Computed values

At the LDA level, a (010) slab of orthorhombic YScInN3 (Pmmn, #59) (7.1 Å thick film) shows an electron affinity of 3.13 eV.
According to AM05, galena (PbS) (Fm-3m, #225) has a calculated widest gap near the Fermi level of 0.242 eV and a calculated gap between filled and empty levels of 0.242 eV. As measured, it has a band gap of 0.4 eV (298 K).
At the r²SCAN level, the (11-20) surface of CsGeSbBr6 (P312) (7.2 Å film) shows a surface energy of 0.04 J/m².
At the rVV10 level, a sheet of Bi2Te3 (Pnma) (2 layers) shows a cleavage energy of 0.47 J/m².
At the PET-OMat-S (machine-learned potential) level, tetragonal NbNi2Al3 (P4/mmm, #123) shows a formation energy of -0.56 eV per atom.
According to HSE06+D3, a sheet of Y2CI2 (P-3m1) (1 layer) has a cleavage energy of 0.19 J/m².
According to r²SCAN, a neutral palladium vacancy in rhombohedral Ba2Pd6SiP (R-3m, #166) (supercell size: 30 atoms) has a density of states within about 0.4 eV of the Fermi level of 0.350 states/eV per atom.
At the LDA level, a (11-20) slab of trigonal AgCu2 (P-3m1, #164) (6.7 Å thick film) shows a work function of 4.50 eV.